First-principles data

| crystal | case | method | remark | electron affinity [eV] |
|---|---|---|---|---|
| CrSCl | sheet, two layers, turned 180°, Cl over Cl | DFT-LDA | doubtful | 5.66 |